DFT results

Calculations on amorphous Zr0.7Sr0.3O1.24N0.31 on GaN with r2SCAN with hybrid band edges (remark: a learned potential made the glass) yield a hole barrier of -0.166 eV.
Calculations on Ru(0001)/PbI2 monolayer with r2SCAN+rVV10 with HSE06 band edges (remark: this method failed a lab check: a barrier's change between two contacts, against spectra) yield a hole barrier of 2.517 eV.